{"compound": "gas-phase dissociative ionization e⁻ + AlEt → Al⁺ + C2H5 + 2 e⁻", "method": "B2GP-PLYP-D3(BJ)//ωB97X-D3(BJ)", "remark": "not checked against measurements", "reaction threshold energy from thermochemistry at 0 K [eV]": 8.58}
{"compound": "the gas-phase dissociative ionization e⁻ + FeCl(CO)3 → Fe(CO)3⁺ + Cl + 2 e⁻", "method": "r2SCAN-D4//ωB97X-D3(BJ)", "remark": "not checked against measurements; a ground state's spin is unsure", "reaction threshold energy from thermochemistry at 0 K [eV]": 11.28}
{"compound": "the gas-phase dissociative ionization e⁻ + HiPr-fmd → CH3CHNCHNHCH(CH3)2⁺ + CH3 + 2 e⁻", "system": "parent molecule: N,N'-diisopropylformamidine", "method": "PBE0-D3(BJ)//ωB97X-D3(BJ)", "reaction threshold energy from thermochemistry at 0 K [eV]": 8.65}
{"compound": "ionizing electron–P(NH2)3 collision producing P(NH2)2 + NH2⁺ + 2e in the gas phase", "method": "CCSD(T)//ωB97X-D3(BJ)", "remark": "not checked against measurements", "reaction threshold energy from thermochemistry at 0 K [eV]": 14.63}
{"compound": "gas-phase dissociative electron attachment e⁻ + GaH2(NEt2) → GaH2 + NEt2⁻", "method": "r2SCAN-D4//ωB97X-D3(BJ)", "remark": "not checked against measurements", "reaction threshold energy from thermochemistry at 0 K [eV]": 2.56}
{"compound": "gas-phase dissociative ionization e⁻ + NbF4(NHMe) → NbF4⁺ + NHMe + 2 e⁻", "method": "ωB97M-V//ωB97X-D3(BJ)", "remark": "not checked against measurements", "reaction threshold energy from thermochemistry at 0 K [eV]": 11.49}
{"compound": "the gas-phase dissociative electron attachment e⁻ + BMe2(StBu) → BMe(StBu)⁻ + CH3", "method": "ωB97M-V//ωB97X-D3(BJ)", "remark": "not checked against measurements", "reaction threshold energy from thermochemistry at 0 K [eV]": 3.71}
{"compound": "gas-phase dissociative electron attachment e⁻ + AlH(NMe2)2 → AlH(NMe2) + NMe2⁻", "method": "ωB97M-V//ωB97X-D3(BJ)", "remark": "not checked against measurements", "reaction threshold energy from thermochemistry at 0 K [eV]": 3.53}
{"compound": "CF2Cl⁺ + CF2Cl + 2e⁻ channel in electron ionization of gaseous CF2ClCF2Cl", "system": "parent molecule: 1,2-dichlorotetrafluoroethane", "method": "PBE0-D3(BJ)//ωB97X-D3(BJ)", "reaction threshold energy from thermochemistry at 0 K [eV]": 12.06}
{"compound": "the gas-phase dissociative ionization e⁻ + SnMeI2 → SnMeI⁺ + I + 2 e⁻", "method": "CCSD(T)//ωB97X-D3(BJ)", "remark": "not checked against measurements", "reaction threshold energy from thermochemistry at 0 K [eV]": 9.64}
{"compound": "gas-phase electron-impact dissociative ionization HfHCl + e⁻ → H⁺ + HfCl + 2e⁻", "method": "PBE0-D3(BJ)//ωB97X-D3(BJ)", "remark": "not checked against measurements", "reaction threshold energy from thermochemistry at 0 K [eV]": 16.50}
{"compound": "gas-phase ion-pair formation e⁻ + BMeBr → BMe⁺ + Br⁻ + e⁻", "method": "ωB97M-V//ωB97X-D3(BJ)", "remark": "not checked against measurements", "reaction threshold energy from thermochemistry at 0 K [eV]": 8.68}
{"compound": "reaction BOCl(g) + e⁻ → BO⁻(g) + Cl(g)", "method": "CCSD(T)//ωB97X-D3(BJ)", "remark": "not checked against measurements", "reaction threshold energy from thermochemistry at 0 K [eV]": 2.54}
{"compound": "the gas-phase dissociative electron attachment e⁻ + NbH3 → NbH2 + H⁻", "method": "ωB97M-V//ωB97X-D3(BJ)", "remark": "not checked against measurements; a structure keeps a stray imaginary mode", "reaction threshold energy from thermochemistry at 0 K [eV]": 2.02}
{"compound": "gas-phase ion-pair formation e⁻ + BMe2(PH3) → BMe(PH3)⁺ (rearranged) + CH3⁻ + e⁻", "method": "PBE0-D3(BJ)//ωB97X-D3(BJ)", "remark": "not checked against measurements; a structure keeps a stray imaginary mode", "reaction threshold energy from thermochemistry at 0 K [eV]": 9.82}
{"compound": "the gas-phase dissociative electron attachment e⁻ + SiF2I2 → SiF2I⁻ + I", "method": "r2SCAN-D4//ωB97X-D3(BJ)", "remark": "not checked against measurements", "reaction threshold energy from thermochemistry at 0 K [eV]": 0.42}